Computed values

Compound, Symmetry, Case, Theory, Remark, Log10 of the solubility in He atoms per host atom (100 °C), Log10 of the solubility in He atoms per host atom (400 °C), Log10 of the solubility in He atoms per host atom (800 °C)
cobalt aluminide, Pm-3m, "He interstitial, in a 1 bar helium atmosphere, barring compound formation", PBEsol on rescaled r2SCAN geometries, "not checked against measurements; run without spin, though r2SCAN would give the crystal moments", -79.1, -46.6, -31.5